crystal	space group	system	method	remark	result
AuGa2PSe2	I-4m2, tetragonal	at the lattice parameters of AgGa2PSe2	DFT-HSE06	-	onset of strong absorption (10 per μm) 1.846 eV; reflectance at 589 nm 29.53 %; refractive index at 589 nm 3.214; extinction coefficient at 589 nm 0.697; refractive index at 193 nm 2.393; extinction coefficient at 193 nm 1.932
K2CAs2	I4/mmm	-	DFT-PBEsol	-	onset of strong absorption (10 per μm) 1.583 eV; reflectance at 589 nm 28.08 %; refractive index at 589 nm 2.620; extinction coefficient at 589 nm 1.212; refractive index at 193 nm 1.575; extinction coefficient at 193 nm 1.007
PbZrSe3	Pm-3m, cubic	-	r2SCANh+SOC	-	onset of strong absorption (10 per μm) 1.354 eV; reflectance at 589 nm 50.97 %; refractive index at 589 nm 3.638; extinction coefficient at 589 nm 2.858; refractive index at 193 nm 1.128; extinction coefficient at 193 nm 1.517
Sr2FeAsO6	I4/m, tetragonal	AFM, alternating (110) planes	GW (G0W0 from r2SCAN)	doubtful: differences from other cells or methods may come from unequal k-meshes, smearings or other settings	onset of strong absorption (10 per μm) 3.786 eV; reflectance at 589 nm 16.68 %; refractive index at 589 nm 2.381; refractive index at 193 nm 1.570; extinction coefficient at 193 nm 0.807